Simulation summary

r2SCAN with HSE06's shift run on amorphous Si21Ge15Te56Se8 (remark: a learned potential made the glass) finished: refractive index n at λ = 1550 nm = 3.214
r2SCAN with HSE06's shift run on Sb41S40Te19 glass (remark: a learned potential made the glass; this method failed a lab check: Tauc gap, between like materials) finished: calculated optical gap E_opt from Tauc extrapolation = 1.14 eV
r2SCAN run on amorphous Ta50Pb35Ti15 oxide (remark: a learned potential made the glass) finished: static relative permittivity = 21.8
r2SCAN run on non-crystalline Fe66B17C9Co8 (remark: a learned potential made the glass) finished: density ρ = 7.331 g/cm3, mean coordination number ⟨r⟩ = 11.7, mean bond length ⟨d⟩ = 2.429 Å, energy of formation = 0.0884 eV/atom
r2SCAN run on 43.9Al2O3–31.7SiO2–24.5GeO2 glass (mol%) (remark: a learned potential made the glass) finished: static relative permittivity = 6.70
r2SCAN+D3 run on amorphous Sb24.5As24Ge11.5Se40 (remark: a learned potential made the glass) finished: calculated bandgap without tail states = 1.28 eV
r2SCAN run on 40Ta2O5–20Nb2O5–40TiO2 glass (mol%) (remark: a learned potential made the glass) finished: static relative permittivity = 21.8
r2SCAN+rVV10 run on amorphous Si62Al30Y8 oxide (remark: a learned potential made the glass) finished: density ρ = 2.728 g/cm3, tensile modulus = 83.1 GPa, average cation coordination = 4.25, mean bond length ⟨d⟩ = 1.752 Å, energy of formation = -3.09 eV/atom
r2SCAN+rVV10 run on Ge28Sb20Te52 glass (remark: a learned potential made the glass) finished: density ρ = 5.691 g/cm3, tensile modulus = 24.4 GPa, mean coordination number ⟨r⟩ = 2.91, mean bond length ⟨d⟩ = 2.796 Å, energy of formation = 0.0477 eV/atom
r2SCAN run on 69.3SiO2–20.9B2O3–9.8P2O5 glass (mol%) (remark: a learned potential made the glass) finished: static relative permittivity = 4.05
r2SCAN with HSE06's shift run on Ge5Se95 glass (remark: a learned potential made the glass) finished: refractive index n at λ = 1550 nm = 2.599
r2SCAN run on amorphous C50H31Si13N6 at 2.228 g/cm³ (remark: a learned potential made the glass) finished: static relative permittivity = 9.03